Calculated properties

Cs₃TaSeTe₃ in #160 by GGA-PBEsol => hole mass (harmonic mean over directions) 1.110 m_e
BaSnZrTiO₆ in #99, -0.75% biaxial strain in the (001) plane by GGA-PBEsol (remark: doubtful) => hole mass (harmonic mean over directions) 0.677 m_e
AsS₃F in #7, on the lattice of PS3F by rev-vdW-DF2 => hole mass (harmonic mean over directions) 0.391 m_e
Sn₃Cl₄Br₂ in #164 by SCAN+rVV10 => hole mass (harmonic mean over directions) 1.842 m_e